DFT results

formula; case; functional; remark; distance from Al to its nearest bonded N neighbour [Å]; distance from Al to its farthest bonded N neighbor [Å]; d(Al–F_ads) [Å]
pristine AlN(101̄0); "surface Al atom (bonded to 3 N, and to F of the adsorbate; 0.1 Å above the adsorbate-free surface's top heavy atom; one of 2 alike) beside reacted NF3 (split into N (on N) and 3 × F (on Al)), adsorbed at an areal density of 1.08/nm²"; r2SCAN+rVV10; other products may be lower; 1.86; 1.95; 1.67